Simulation summary

P-4m2 InGaSb2(100) [zincblende (110)] on P42/mnm CoF2(100); r2SCAN+rVV10 with HSE06 band edges; valence offset (film less substrate) 2.83 eV; conduction offset (film less substrate) -2.02 eV
Pm-3m KMgF3(110) on F-43m LiZnN(110); r2SCAN+rVV10 with HSE06 band edges; valence offset (film less substrate) -5.87 eV; conduction offset (film less substrate) 2.02 eV
tetragonal Cu2ZnGeS4(001) on top of antifluorite K2S(110), coincidence cell 2; r2SCAN+rVV10 with HSE06 band edges; valence offset (film less substrate) 0.535 eV; conduction offset (film less substrate) -1.16 eV
Fd-3m CoCr2O4(100) on I4/mmm BaO2(001); r2SCAN+rVV10 with HSE06 band edges; valence offset (film less substrate) -0.0774 eV; conduction offset (film less substrate) -0.0811 eV